Simulation summary

Co1 Rh1 Ru1 V1 (Pmmm, orthorhombic)
functional: DFT-r2SCAN
states at the Fermi level per eV per atom of its element (V 3d): 0.63
states at the Fermi level per eV per atom of its element (Co 3d): 0.71
states at the Fermi level per eV per atom of its element (Ru 4d): 0.87
states at the Fermi level per eV per atom of its element (Rh 4d): 0.47